| crystal | space group | system | theory | remark | result |
|---|---|---|---|---|---|
| MgGe<sub>2</sub> | #139 | - | PET-MAD-S 1.6 (machine-learned potential) | - | structural energy difference relative to the R-3m form 238.2 meV atom⁻¹ |
| MgTi<sub>2</sub>C | #160 | - | DFT (PBEsol) | without LO-TO splitting | highest-frequency Γ mode without LO–TO splitting 656 cm-1 |
| TiV<sub>4</sub>W | #216 | - | OFR2 | - | theoretical E<sub>g</sub> 0.00 eV |
| Al<sub>2</sub>W<sub>3</sub>Ni | #5 | at a pressure of 8 GPa | WC | - | near-Fermi-level density of states (DOS, window half-width ≈ 0.2 eV) 0.732 states/eV per atom |